Simulation summary

* LaPbSbO6 in P312, at 10 GPa: r2SCAN meta-GGA atomic volume 14 Å3/atom
* In<sub>3</sub>BN<sub>2</sub>P<sub>2</sub> in No. 115, (001) plane strained biaxially by +0.75%: DFT-LDA DOS within ~0.2 eV of E<sub>F</sub> 0.112 states/eV per atom
* TiCr2 in Fd-3m, +1.12% shear strain between [001] and [110]: HSE12 calculated energy band gap 0.0 eV
* Ru-Pt-Ag compound Ru<sub>2</sub>PtAg in No. 47: HSE06 hybrid DFT DOS within ~0.2 eV of E<sub>F</sub> 0.688 states/eV per atom, avg. Fermi velocity v<sub>F</sub> 5.758 10⁵ m/s
* YSc<sub>4</sub>GaN<sub>6</sub> (yttrium scandium gallium nitride) in No. 47: vdW-DF3-opt2 ΔE<sub>f</sub> -1.7 eV atom⁻¹
* Rh-In compound RhIn<sub>2</sub> in No. 36, +1.5% uniaxial deformation along [001]: DFT (PBEsol) atomic volume 22 Å3/atom
* NaKTeCl<sub>6</sub> in No. 149: DFT (PBEsol) (remark: doubtful) average electron effective mass 1.70 m_e
* MgLu2Zn in P4/mmm: HSE06 hybrid DFT atomic volume 24 Å3/atom
* V-Mn-Ga compound VMnGa<sub>2</sub> in No. 216: SG4 lowest zone-centre optic mode frequency (negative when imaginary) 147.2 cm-1
* ScTiB<sub>4</sub> (scandium titanium boride) in No. 191, superlattice with 1/1 periodicity: r2SCAN meta-GGA (remark: doubtful: two programs disagree under PBEsol) phonon resistivity ρ<sub>ph</sub> parallel to c at T = 300 K 7.923 uOhm cm
* Sr-Cu-In compound SrCu<sub>2</sub>In<sub>2</sub> in No. 139: PET-OMat-S (machine-learned potential) lowest zone-centre optic mode frequency (negative when imaginary) 73.82 cm-1
* Zr-Ag-Ga compound ZrAgGa<sub>2</sub> in No. 123: SOGGA (remark: without LO-TO splitting) ω<sub>max</sub>(Γ) 232 cm-1